Calculated properties

formula & symmetry & case & method & remark & result \\
\hline
NiSi & Pnma & Mn interstitial & RPBE on r2SCAN geometries & not checked against measurements; it pushes an atom of Ni off its site & solution energy of Mn relative to bulk Mn 1.03 eV \\
amorphous In-Ga-Zn-O (In:Ga:Zn = 1:2:1) & - & O atom (bonded to 3 In and 1 Ga at 1.94 to 2.46 Å), defect-free quenched configuration #4 & r2SCAN with semicore states & such values missed their lab check; a learned potential made the glass & ¹⁷O NMR quadrupolar coupling parameter C_Q 2.64 MHz \\